Calculated properties

| Crystal | Space group | System | Method | Remark | Static dielectric constant | experiment |
|---|---|---|---|---|---|---|
| HfRhAs | F-43m | on the lattice of TiRhAs | r2SCAN | - | 18.6 | - |
| B3PAsSb | Cm, monoclinic | - | PBEsol | doubtful | 10.9 | - |
| orthorhombic potassium niobium oxide | - | (010) biaxial strain, ε = -0.8% | r2SCAN+D3(BJ)-ATM | - | 76.4 | unstrained KNbO3 (Amm2): static permittivity = 1000 (component associated with r42) |
| scandium niobate | C2/m, monoclinic | - | PBEsol | - | 22.1 | - |
| ordered TiPtSn0.25Si0.75 | P-43m, cubic | - | PBEsol | doubtful | 23.9 | - |
| MgSc2Se2Te2 | P1, triclinic | - | PBEsol | - | 9.5 | - |
| MgZrIrAl | F-43m | - | LDA | - | 36.9 | - |
| tolovkite (IrSbS) | P213 | - | r2SCAN | - | 18.8 | - |
| PtZnC4N4 | P42/mcm, tetragonal | - | PBEsol | - | 3.5 | - |
| ordered MgSe0.2Te0.8 | I-4m2, tetragonal | (001) biaxial strain, ε = -3% | r2SCAN | - | 7.1 | - |
| mercury(II) tungstate | C2/c, monoclinic | - | r2SCAN | doubtful: two programs disagree under PBEsol | 12.2 | - |
| Na2CdSnS4 | I-4, tetragonal | - | r2SCAN | - | 7.2 | - |